Computed values

r2SCAN on r2SCAN+rVV10 geometries gives reacted EtOH (split into C2H5O (on Ta) and H (on Ta)) on bare θ-TaN(0001), ending in Ta (coverage 1.12 per nm²) (remark: the surface is metastable, as it has a lower form; other products may be lower) a work function after adsorption of 4.20 eV.

r2SCAN on r2SCAN+rVV10 geometries predicts that intact adsorbed SiHCl3 on adsorbate-free Rh (111) facet (adsorbed at an areal density of 1.01/nm²) (remark: at best metastable, as a reacted form is lower) has a work function after adsorption of 4.08 eV.

r2SCAN on r2SCAN+rVV10 geometries predicts that intact adsorbed AlH3(NMe3) on adsorbate-free Cu (111) facet (adsorbed at an areal density of 1.14/nm²) (remark: at best metastable, as a reacted form is lower) has a work function after adsorption of 2.95 eV.

r2SCAN on r2SCAN+rVV10 geometries predicts that intact adsorbed (3-aminopropyl)triethoxysilane on Ru(0001) with a quarter monolayer of atomic oxygen adsorbed at hcp hollows in a (2×2) arrangement (adsorbed at an areal density of 0.57/nm²) has a work function after adsorption of 3.79 eV.

r2SCAN on r2SCAN+rVV10 geometries gives reacted ClF3 (split into Cl (on Mo) and 3 × F (on Mo)) on Mo(110)-(2×1)-O (θ = 1/2, 3-fold hollow sites) (adsorbed at an areal density of 0.89/nm²) (remark: other products may be lower) a work function after adsorption of 5.53 eV.

r2SCAN on r2SCAN+rVV10 geometries predicts that intact adsorbed CF3COOH on adsorbate-free W (110) facet (adsorbed at an areal density of 0.88/nm²) has a work function after adsorption of 4.85 eV.

r2SCAN on r2SCAN+rVV10 geometries predicts that reacted SiHMe3 (split into C3H9Si (on Pd) and H (on Pd)) on bare Pd(111) (coverage 0.95 per nm²) (remark: other products may be lower) has a work function after adsorption of 4.74 eV.

r2SCAN on r2SCAN+rVV10 geometries predicts that reacted SiMe3F (split into C3H9Si (on Si and Ti) and F (on Ti)) on bare (001) surface of C54-TiSi2 (adsorbed at an areal density of 0.64/nm²) (remark: the thin slab distorts; the surface is metastable, as it has a lower form; other products may be lower) has a work function after adsorption of 3.70 eV.

r2SCAN on r2SCAN+rVV10 geometries gives intact adsorbed AlCl3 on adsorbate-free Co (0001) facet (adsorbed at an areal density of 1.19/nm²) (remark: at best metastable, as a reacted form is lower) a work function after adsorption of 5.19 eV.

r2SCAN on r2SCAN+rVV10 geometries predicts that reacted MeSO3H (split into CH3O3S (with no bond to the surface) and H (on N)) on (111) face of TiN with NH filling all positions of the missing next nitrogen layer (adsorbed at an areal density of 1.08/nm²) (remark: an idealized termination; other products may be lower) has a work function after adsorption of 3.87 eV.